Simulation summary

Compound	Space group	Case	Theory	Remark	Result
one Ge atom filling a single Ti vacancy 0.8 Å beneath the Si/Ti-terminated (210) facet of TiSi	-	axes b < c < a	RPBE on rescaled rev-vdW-DF2 geometries	the same calculation in rev-vdW-DF2 missed its lab check on pure metals	substitutional formation energy E_form (Ge supplied by solid germanium, Ti removed to solid titanium) 2.70 eV; energy of segregation from the corresponding site 5.1 Å deep to this site (negative if favorable) -1.28 eV
Ni₂Al₃	P3̄m1	Pd diffusing by the vacancy mechanism, substituting for Al, as a complex with a vacant Al site	DFT (r2SCAN)	in the lowest pair an atom of Ni has filled the Al vacancy and left its own site empty	palladium Bader net charge in the minimum-energy state -1.40 e; magnetic moment of the palladium atom in the minimum-energy configuration 0 μ_B; relaxation volume in the lowest-energy state -7.5 Å^3; closest Pd-Al contact in the lowest-energy structure 2.54 angstrom; closest Pd-Ni contact in the lowest-energy structure 2.54 angstrom